{"compound": "CaCuBi", "space_group": "F-43m", "system": "(100) surface", "method": "r²SCAN", "surface formation energy [J m-2]": 0.73}